DFT results

r2SCAN+rVV10 gives one Cr atom on free-standing monolayer h-BN with a single B vacancy, at 6% biaxial tension (where it lands) a Bader charge of Cr of 1.51 e, a Hirshfeld moment of Cr of 2.84 μB, a net spin moment of 3 μB and a shortest Cr-N distance of 1.86 Å.

r2SCAN+rVV10 gives one Cr atom on free-standing monolayer 1H-MoS2 with O in place of one S of the upper face (where it lands from below) a Bader charge of Cr of 0.78 e, a Hirshfeld moment of Cr of 4.55 μB, a net spin moment of 6 μB, a shortest Cr-S distance of 2.40 Å and a shortest Cr-Mo distance of 3.09 Å.

DFT-r2SCAN predicts that chromium on the molybdenum sublattice at the (110) stacking fault in tetragonal molybdenum disilicide (MoSi2) [I4/mmm, #139] (displacement vector 1/4[1-11]) has a Bader charge of Cr (on the site nearest the fault plane) of 0.46 e, a distance from Cr to its nearest atom (on the site nearest the fault plane) of 2.521 Å, a Bader charge of Cr (far from the fault) of 0.45 e, a distance from Cr to its nearest atom (far from the fault) of 2.555 Å and a relaxation volume (far from the fault) of -4.5 Å³.

r2SCAN+rVV10 predicts that a single Cr atom on unsupported graphene with a 5-7-7-5 Stone-Wales defect (at its final position after adsorption) (remark: the atom heals the defect) has a Bader charge of Cr of 0.28 e, a Hirshfeld moment of Cr of 5.41 μB, a net spin moment of 6 μB and a shortest Cr-C distance of 2.35 Å.

r2SCAN+rVV10 predicts that single Cr adatom on a free-standing pristine hexagonal SiO2 bilayer (at its final position after adsorption) has a Bader charge of Cr of 0.09 e, a Hirshfeld moment of Cr of 5.76 μB, a net spin moment of 6 μB, a shortest Cr-O distance of 3.50 Å and a shortest Cr-Si distance of 4.17 Å.

DFT-r2SCAN gives Cr on Rh's site at the intrinsic stacking fault on (111) in Rh [Fm-3m] a Bader charge of Cr (on the site nearest the fault plane) of 1.01 e, a distance from Cr to its nearest atom (on the site nearest the fault plane) of 2.666 Å, a Bader charge of Cr (far from the fault) of 1.02 e, a distance from Cr to its nearest atom (far from the fault) of 2.667 Å and a relaxation volume (far from the fault) of -0.8 Å³.

r2SCAN+rVV10 gives one Cr atom on free-standing monolayer 1T-HfS2 with two S vacancies, one in each face and as close as they can be (where it lands) a Bader charge of Cr of 0.19 e, a Hirshfeld moment of Cr of 4.18 μB, a net spin moment of 4 μB, a shortest Cr-S distance of 2.40 Å and a shortest Cr-Hf distance of 2.82 Å.

r2SCAN+rVV10 predicts that Cr adatom on free-standing 1H-WSe2 monolayer with a WSe_3 vacancy cut from the upper face, one W removed with three of its Se neighbours (adatom binding site reached from the lower side) has a Bader charge of Cr of 0.86 e, a Hirshfeld moment of Cr of 3.14 μB, a net spin moment of 2 μB, a shortest Cr-Se distance of 2.42 Å and a shortest Cr-W distance of 2.91 Å.

DFT-r2SCAN predicts that Cr on Ru's site at the I1 stacking fault on (0001) in Ru [P63/mmc] has a Bader charge of Cr (on the site nearest the fault plane) of 0.86 e, a distance from Cr to its nearest atom (on the site nearest the fault plane) of 2.661 Å, a Bader charge of Cr (far from the fault) of 0.86 e, a distance from Cr to its nearest atom (far from the fault) of 2.621 Å and a relaxation volume (far from the fault) of -1.0 Å³.

r2SCAN+rVV10 predicts that one Cr atom on free-standing pristine monolayer 1T-PtS2 (where it lands) has a Bader charge of Cr of 0.92 e, a Hirshfeld moment of Cr of 4.33 μB, a net spin moment of 6 μB and a shortest Cr-S distance of 2.40 Å.

DFT-r2SCAN predicts that Cr substituting for Mo at the unstable stacking fault for 1/2[1-11] slip on (110) in cubic molybdenum (Mo) [Im-3m, #229] has a Bader charge of Cr (on the site nearest the fault plane) of 0.33 e, a distance from Cr to its nearest atom (on the site nearest the fault plane) of 2.658 Å, a Bader charge of Cr (far from the fault) of 0.26 e, a distance from Cr to its nearest atom (far from the fault) of 2.701 Å and a relaxation volume (far from the fault) of -3.6 Å³.